Calculated properties

Compound, Case, Theory, Remark, Initial-state In 1s core-level shift (CLS) from the mean In binding energy in the defect-free film [eV], "In 1s binding energy shift without final-state effects, relative to the same atom in the absence of the defect [eV]"
amorphous indium gallium oxide with an atomic In:Ga ratio of 2:1, "In atom (bonded to 7 O; to 6 O without the defect; 3.81 Å from the defect) at interstitial H (charge +1; as a hydroxyl; nearest metals Ga at 2.5 Å, In at 2.7 Å, In at 2.8 Å, Ga at 3.1 Å and In at 3.1 Å)", r2SCAN, "not checked against measurements; a learned potential made the glass; includes a lasting rearrangement of the glass; without the cell's charged background, about 0.2 eV higher per unit of positive charge; with the core hole its sign may differ", -0.01, 0.10